First-principles data

MACE-MPA-0 (machine-learned potential) run on HfZr (P-6m2) finished: lowest optical phonon at the zone centre (negative if imaginary) = 66.34 cm⁻¹